First-principles data

When LaPd₂Si₂ (001) (space group I4/mmm) (La-terminated, with Si beneath) is calculated with r2SCAN, the work function is 2.39 eV.